compound, space group, case, functional, remark, result
rhombohedral TiSiC2, "R3m, no. 160", "ε_[0001] = -0.8%, uniaxial", DFT (PBE), -, electron effective mass m* 0.78 m0
CdMnTe2, R3m, -, DFT (PBEsol), not the ground state, net spin moment 1.25 μB per atom